{"formula": "diamond cubic silicon", "sg": "Fd-3m, #227", "case": "magnesium at a substitutional site (Mg_{Si}), charge -1, spin 1/2, about C3v symmetry, nucleus: Si with 4 Si at 2.34 to 2.36 Å, 6.17 Å from the atom with the most spin, mean of 3 alike", "xc": "DD-PBE0 on HSE06 geometries", "net spin on the atom (in its Voronoi cell) [electrons]": 0.018}
{"formula": "4H-SiC", "sg": "P63mc", "case": "Ni on Si's site, 4H polytype, charge 0, spin 1, on the hexagonal site of Si, about Cs symmetry, nucleus: Ni with 4 C at 1.95 to 1.97 Å, part of the defect and with the most spin", "xc": "HSE06", "net spin on the atom (in its Voronoi cell) [electrons]": 1.339, "net s spin on the atom (in its PAW sphere) [electrons]": 0.003, "net p spin on the atom (in its PAW sphere) [electrons]": 0.062, "net d spin on the atom (in its PAW sphere) [electrons]": 1.171}
{"formula": "alpha-quartz silicon dioxide", "case": "phosphorus at the oxygen position (P_{O}), charge +1, spin 1, about C1 symmetry, nucleus: Si with 3 O at 1.59 Å and 1 P at 2.23 Å, 2.23 Å from the atom with the most spin", "xc": "HSE06", "remark": "the ground state is unsure", "net spin on the atom (in its Voronoi cell) [electrons]": 0.053, "net s spin on the atom (in its PAW sphere) [electrons]": 0.003, "net p spin on the atom (in its PAW sphere) [electrons]": 0.005, "net d spin on the atom (in its PAW sphere) [electrons]": 0.007}
{"formula": "monoclinic hafnia", "sg": "P21/c, #14", "case": "native oxygen interstitial (O_{i}), charge +1, spin 1/2, about C1 symmetry, nucleus: Hf with 7 O at 2.04 to 2.29 Å, 3.58 Å from the atom with the most spin", "xc": "DD-PBE0 on HSE06 geometries", "net spin on the atom (in its Voronoi cell) [electrons]": -0.003}